crystal	symmetry	case	functional	result
Pt3Cu2ZnH2	P4/mmm	spin-orbit: if heavy	Eliashberg theory (on r2SCAN's linear response, with PBEsol's spin-orbit correction)	T_c (iso. Eliashberg, r2SCAN, incl. any SOC correction) 2.7 K; superconducting transition temperature from anisotropic Eliashberg theory in r2SCAN, including any correction for spin-orbit coupling 7.3 K; electron-phonon coupling strength 0.54; electron-phonon-coupling-weighted log-average phonon energy 27.8 meV; γ (r2SCAN, with SOC correction if any) 6.53 mJ/(mol K²); intrinsic London penetration depth from r²SCAN, with any correction for spin-orbit coupling 40 nm
NiBe3	#71	spin-orbit: if heavy	isotropic Eliashberg theory in r2SCAN	T_c (iso. Eliashberg, r2SCAN, incl. any SOC correction) 0.0 K
GeAsTe3	#160	spin-orbit: if heavy	Eliashberg theory (on r2SCAN's linear response, with PBEsol's spin-orbit correction)	T_c (iso. Eliashberg, r2SCAN, incl. any SOC correction) 3.0 K; superconducting transition temperature from anisotropic Eliashberg theory in r2SCAN, including any correction for spin-orbit coupling 3.2 K; electron-phonon coupling strength 0.81; electron-phonon-coupling-weighted log-average phonon energy 7.0 meV; γ (r2SCAN, with SOC correction if any) 11.51 mJ/(mol K²); intrinsic London penetration depth from r²SCAN, with any correction for spin-orbit coupling 81 nm
Sr2La	#129	spin-orbit: if heavy	isotropic Eliashberg theory in r2SCAN	T_c (iso. Eliashberg, r2SCAN, incl. any SOC correction) 0.5 K
Zr3Ni2CuSn3	#156	spin-orbit: if heavy	Eliashberg theory (on r2SCAN's linear response, with PBEsol's spin-orbit correction)	T_c (iso. Eliashberg, r2SCAN, incl. any SOC correction) 0.0 K; superconducting transition temperature from anisotropic Eliashberg theory in r2SCAN, including any correction for spin-orbit coupling 0.0 K; λ_ep (r2SCAN, with any SOC correction) 0.20; ω_log (r2SCAN, with any SOC correction) 18.7 meV; γ (r2SCAN, with SOC correction if any) 8.02 mJ/(mol K²); λ⟨ω²⟩ 84 meV²
SiB4As3	#215	spin-orbit: if heavy	isotropic Eliashberg theory in r2SCAN	T_c (iso. Eliashberg, r2SCAN, incl. any SOC correction) 0.9 K
Y3CS	#5	spin-orbit: if heavy	isotropic Eliashberg theory in r2SCAN	T_c (iso. Eliashberg, r2SCAN, incl. any SOC correction) 0.0 K
Ti2VC3	#194	spin-orbit: if heavy	isotropic Eliashberg theory in r2SCAN	T_c (iso. Eliashberg, r2SCAN, incl. any SOC correction) 32.0 K
Sc4GeS3	#166	spin-orbit: if heavy	isotropic Eliashberg theory in r2SCAN	T_c (iso. Eliashberg, r2SCAN, incl. any SOC correction) 1.5 K
Tc3N	#187	spin-orbit: if heavy	isotropic Eliashberg theory in r2SCAN	T_c (iso. Eliashberg, r2SCAN, incl. any SOC correction) 2.6 K
rock-salt ScS	Fm-3m	-	isotropic Eliashberg theory in r2SCAN	T_c (iso. Eliashberg, r2SCAN, incl. any SOC correction) 8.5 K
Sc3Rh4Al	R-3m	-	isotropic Eliashberg theory in r2SCAN	T_c (iso. Eliashberg, r2SCAN, incl. any SOC correction) 0.0 K
Sr2Ni2Cu	P-3m1	spin-orbit: if heavy	isotropic Eliashberg theory in r2SCAN	T_c (iso. Eliashberg, r2SCAN, incl. any SOC correction) 0.0 K
MgNbCoB6	Pmma	spin-orbit: if heavy	isotropic Eliashberg theory in r2SCAN	T_c (iso. Eliashberg, r2SCAN, incl. any SOC correction) 0.3 K
CaInSi	P3m1	spin-orbit: if heavy	isotropic Eliashberg theory in r2SCAN	T_c (iso. Eliashberg, r2SCAN, incl. any SOC correction) 5.1 K
Al3B8	Fmmm	spin-orbit: if heavy	isotropic Eliashberg theory in r2SCAN	T_c (iso. Eliashberg, r2SCAN, incl. any SOC correction) 3.1 K
NiAs-type ScTe	P63/mmc	spin-orbit: if heavy	Eliashberg theory (on r2SCAN's linear response, with PBEsol's spin-orbit correction)	T_c (iso. Eliashberg, r2SCAN, incl. any SOC correction) 0.0 K; superconducting transition temperature from anisotropic Eliashberg theory in r2SCAN, including any correction for spin-orbit coupling 0.0 K; λ_ep (r2SCAN, with any SOC correction) 0.34; ω_log (r2SCAN, with any SOC correction) 14.7 meV; γ (r2SCAN, with SOC correction if any) 4.24 mJ/(mol K²); r2SCAN λ⟨ω²⟩ with spin-orbit correction where applied 105 meV²
Ti3Ru3AsP2	#143	spin-orbit: if heavy	isotropic Eliashberg theory in r2SCAN	T_c (iso. Eliashberg, r2SCAN, incl. any SOC correction) 24.7 K
LiAgGe	#194	spin-orbit: if heavy	isotropic Eliashberg theory in r2SCAN	T_c (iso. Eliashberg, r2SCAN, incl. any SOC correction) 3.3 K
MgAl7	Fm-3m	spin-orbit: if heavy	isotropic Eliashberg theory in r2SCAN	T_c (iso. Eliashberg, r2SCAN, incl. any SOC correction) 0.2 K
BaNb3O6	#189	spin-orbit: if heavy	isotropic Eliashberg theory in r2SCAN	T_c (iso. Eliashberg, r2SCAN, incl. any SOC correction) 0.0 K
MgPdAs	#216	spin-orbit: if heavy	isotropic Eliashberg theory in r2SCAN	T_c (iso. Eliashberg, r2SCAN, incl. any SOC correction) 3.0 K
LiBaC12	#191	spin-orbit: if heavy	isotropic Eliashberg theory in r2SCAN	T_c (iso. Eliashberg, r2SCAN, incl. any SOC correction) 0.5 K
Ni2ZnIn	#225	spin-orbit: if heavy	isotropic Eliashberg theory in r2SCAN	T_c (iso. Eliashberg, r2SCAN, incl. any SOC correction) 0.0 K
NaNb2CS2	P63/mmc	spin-orbit: if heavy	isotropic Eliashberg theory in r2SCAN	T_c (iso. Eliashberg, r2SCAN, incl. any SOC correction) 3.0 K
LiPtSb	#194	spin-orbit: if heavy	Eliashberg theory (on r2SCAN's linear response, with PBEsol's spin-orbit correction)	T_c (iso. Eliashberg, r2SCAN, incl. any SOC correction) 3.0 K; superconducting transition temperature from anisotropic Eliashberg theory in r2SCAN, including any correction for spin-orbit coupling 3.5 K; electron-phonon coupling strength 0.79; electron-phonon-coupling-weighted log-average phonon energy 7.8 meV; γ (r2SCAN, with SOC correction if any) 3.83 mJ/(mol K²); intrinsic London penetration depth from r²SCAN, with any correction for spin-orbit coupling 46 nm
ZrTi6N7	#148	spin-orbit: if heavy	isotropic Eliashberg theory in r2SCAN	T_c (iso. Eliashberg, r2SCAN, incl. any SOC correction) 5.3 K
V3N	#4	spin-orbit: if heavy	isotropic Eliashberg theory in r2SCAN	T_c (iso. Eliashberg, r2SCAN, incl. any SOC correction) 0.4 K
ScHf4Tc3O	#123	spin-orbit: if heavy	Eliashberg theory (on r2SCAN's linear response, with PBEsol's spin-orbit correction)	T_c (iso. Eliashberg, r2SCAN, incl. any SOC correction) 0.5 K; superconducting transition temperature from anisotropic Eliashberg theory in r2SCAN, including any correction for spin-orbit coupling 1.4 K; electron-phonon coupling strength 0.42; electron-phonon-coupling-weighted log-average phonon energy 19.7 meV; γ (r2SCAN, with SOC correction if any) 19.87 mJ/(mol K²); intrinsic London penetration depth from r²SCAN, with any correction for spin-orbit coupling 60 nm
CoNiSiP	#26	spin-orbit: if heavy	isotropic Eliashberg theory in r2SCAN	T_c (iso. Eliashberg, r2SCAN, incl. any SOC correction) 0.0 K
Nb4CoSi	#124	spin-orbit: if heavy	isotropic Eliashberg theory in r2SCAN	T_c (iso. Eliashberg, r2SCAN, incl. any SOC correction) 6.2 K
Ge2Te3	#166	spin-orbit: if heavy	Eliashberg theory (on r2SCAN's linear response, with PBEsol's spin-orbit correction)	T_c (iso. Eliashberg, r2SCAN, incl. any SOC correction) 5.2 K; superconducting transition temperature from anisotropic Eliashberg theory in r2SCAN, including any correction for spin-orbit coupling 5.4 K; electron-phonon coupling strength 1.04; electron-phonon-coupling-weighted log-average phonon energy 7.2 meV; γ (r2SCAN, with SOC correction if any) 14.64 mJ/(mol K²); intrinsic London penetration depth from r²SCAN, with any correction for spin-orbit coupling 72 nm